First-principles data

[r2SCAN and r2SCAN+rVV10] 6R-PbI2 (R-3m, No. 166): ε_s = 15.8 [lab value: PbI2 (P-3m1): static permittivity 21 (298 K)]
[r²SCAN] AgMg2AlS4 (silver magnesium aluminum sulfide) (I-42m, No. 121): ε_s = 6.9
[r2SCAN and r2SCAN+rVV10] BaY2Se4 (barium yttrium selenide) (Pnma, No. 62): highest infrared-active longitudinal optical mode frequency = 247 cm^-1
[r2SCAN+rVV10] Sr3P4 (strontium phosphide) (Fdd2, No. 43): closest P–P contact distance = 2.23 angstrom, closest Sr–P contact distance = 3.02 angstrom
[r²SCAN] wurtzite-stannite CdCu2SiSe4: temperature coefficient of the band gap at room temperature = -0.24 meV/K, ΔE_g(ZPR) = -59 meV, band-gap renormalisation ΔE_g at room temperature = -104 meV, band gap shift ΔE_g at room temperature relative to 0 K = -45 meV, mean ε_∞ = 8.20
[r²SCAN] alpha-Ti: average linear thermal expansion coefficient at 1000 K = 8.3 ppm/K, average linear thermal expansion coefficient at 1300 K = 8.6 ppm/K
[r2SCAN + spin-orbit coupling] C15 Be2Cu, electrons (remark: The undoped crystal's own electrons and holes change the coefficient by 10 μV/K or more up to 10²¹ per cm³ at 300 K, up to 10²¹ at 600 K and up to 10²¹ at 900 K, and the second set's often at heavier doping and lower temperature too. Those values hang on the overlap, and on giving electrons and holes the same relaxation time. r2SCAN can close a real gap): Seebeck coefficient at 600 K and a carrier concentration of 1e+18 cm⁻³ = -1 uV/K, Seebeck coefficient at 600 K and a carrier concentration of 1e+19 cm⁻³ = -1 uV/K, Seebeck coefficient at 600 K and a carrier concentration of 1e+20 cm⁻³ = -1 uV/K, Seebeck coefficient at 600 K and a carrier concentration of 1e+21 cm⁻³ = -2 uV/K
[PBEsol on HSE06 bands + spin-orbit coupling] 1T-PtS2 (P-3m1, No. 164), holes (remark: Along at least one direction, the mobility isn't converged): a-axis drift mobility (300 K) = 44 cm²/(V s), drift mobility μ_c along c at room temperature = 31 cm²/(V s)
[r²SCAN] BaTb2O4 (Pnma): closest Tb–O contact distance = 2.26 angstrom, closest Ba–O contact distance = 2.72 angstrom
[r²SCAN] KFe2S3 (potassium iron sulfide) (Cmcm, No. 63): 1D u_rms(K) at 298 K = 0.199 angstrom, 1D u_rms(Fe) at 298 K = 0.124 angstrom, 1D u_rms(S) at 298 K = 0.147 angstrom
[r²SCAN] Pd3As2O8 (P-1, No. 2): max. phonon frequency = 899 cm^-1, frequency of the highest longitudinal optical (LO) mode at the Γ point = 899 cm^-1, average phonon frequency = 383 cm^-1, equivalent Debye temperature for the first phonon frequency moment = 734 K, largest frequency gap in the phonon band structure = 60 cm^-1, E_ZPE = 71.1 meV per atom
[r2SCAN+rVV10] ordered InAs0.875P0.125 (F-43m, No. 216), temperature: 300 K: cubic anharmonicity of the forces at classical thermal amplitudes as a percentage of the harmonic term = 18, percent 4-phonon contribution to τ⁻¹ of heat-carrying phonons = 28
[r²SCAN] MoGdO4Br (P-1, No. 2), temperature: 300 K: cubic anharmonicity of the forces at classical thermal amplitudes as a percentage of the harmonic term = 15, percent 4-phonon contribution to τ⁻¹ of heat-carrying phonons = 26, off-diagonal contribution to lattice thermal conductivity in percent = 32
[r²SCAN] Co4SnS8 (cobalt tin sulfide) (F-43m, No. 216): closest Co–S contact distance = 2.21 angstrom, closest Sn–S contact distance = 2.41 angstrom
[r²SCAN] Zr2Ni7 (C2/m): relative increase in electrical resistivity with temperature at room temperature = 0.37 % per K, ρ(77 K) = 3.3 μΩ·cm, resistivity of a 8 nm nanowire along the most favorable of the three axes at room temperature = 31 μΩ·cm, current-weighted electron mean free path at room temperature = 6.1 nm, Drude relaxation time at room temperature = 19 fs, electronic thermal conductivity κ_e at room temperature estimated using the Wiedemann-Franz law = 30 W m-1 K-1
[r²SCAN] CsIO3 (R3m): ε_s = 6.4